DFT results

ScTaO4 (Pnc2), Ti_Ta defect / r²SCAN with HSE06 band edges / ZPL (e⁻ capture at q = 0): 4.16 eV / E_rel (e⁻ capture at q = 0): 1.19 eV / average vibrational quantum for electron capture by a centre of charge 0: 58 meV / lower-bound estimate of the Huang–Rhys parameter S for electron trapping in charge state 0: 20.4 / classical electron capture barrier for charge state 0: 1.84 eV / emission peak energy for radiative electron capture in charge state 0: 2.96 eV
Mg2GeO4 (Pnma), F on O's site, site 8d at 0.16 0.52 0.27 / r²SCAN with HSE06 band edges (remark: further charges may be stable) / zero-phonon energy for hole capture at a centre of charge -1: 4.20 eV / dFC (hole capture, initial charge state -1): 1.45 eV / average phonon energy for hole capture in charge state -1: 60 meV / HR factor S, lower limit (h⁺ capture, charge state -1): 24.3 / classical barrier ΔEb for non-radiative hole capture in the -1 charge state: 1.31 eV / peak photon energy emitted if hole capture by the -1 charge state is radiative: 2.75 eV